Compound & Case & Functional & Computed electronic gap between occupied and empty levels [eV] \\
\hline
BAs (boron arsenide) & neutral As monovacancy in a sheet, 32 atoms per supercell & GGA-PBEsol & 0.261 \\